First-principles data

formula, functional, remark, activation energy from the adsorbed reactant [eV]
"RhAl(110) surface reaction AlH(N(CH₃)₃) → Al(N(CH₃)₃) + H (Al/Rh termination, all species adsorbed)", r2SCAN+rVV10//rev-vdW-DF2, the same calculation in rev-vdW-DF2 missed its lab check, 0.04